{"formula": "BaMnCuSb2", "sg": "I-4m2", "xc": "PBE", "volume per atom [Å³/atom]": 26.1}